Calculated properties

- BaLaZn2Si2 [P-3m1, No. 164], cadmium-for-zinc substitution (CdZn), substituted fraction x = 1/8: vdW-DF2 (remark: doubtful: it includes the strain energy of another functional's geometry) energy of substitution 0.54 eV
- In7NP6 [Cm, No. 8], arsenic-for-phosphorus substitution (AsP) (site 3 of 3), substituted fraction x = 1/12: MS-PBEl (remark: doubtful: it includes the strain energy of another functional's geometry) energy of substitution 0.00 eV
- SrMg6Ga2 [P4/mmm, No. 123], cadmium-for-magnesium substitution (CdMg) (site 1 of 3), substituted fraction x = 1/24: PET-MAD-S 1.6 (machine-learned potential) energy of substitution -0.33 eV
- Pb2SnS2Se [P1, No. 1], phosphorus-for-selenium substitution (PSe) (next to 3 Pb and 3 Sn), substituted fraction x = 1/6: HSE06 (remark: doubtful: it includes the strain energy of another functional's geometry) energy of substitution 1.49 eV
- AgSe2NbO7 [Cmcm, No. 63], tellurium-for-selenium substitution (TeSe), substituted fraction x = 1/8: rVV10 energy of substitution -0.85 eV
- orthorhombic AgCNS, selenium-for-silver substitution (SeAg), substituted fraction x = 1/8: AM05 (remark: doubtful: it includes the strain energy of another functional's geometry) energy of substitution 1.76 eV
- BaLa2RuO6 [R-3, No. 148], lutetium-for-lanthanum substitution (LuLa), substituted fraction x = 1/8: r2SCAN (remark: doubtful: it includes the strain energy of another functional's geometry) energy of substitution 0.13 eV
- La2Cu3AuAs4 [C222, No. 21], antimony-for-arsenic substitution (SbAs) (site 3 of 3), substituted fraction x = 1/12: optPBE-vdW (remark: doubtful: it includes the strain energy of another functional's geometry) energy of substitution 0.17 eV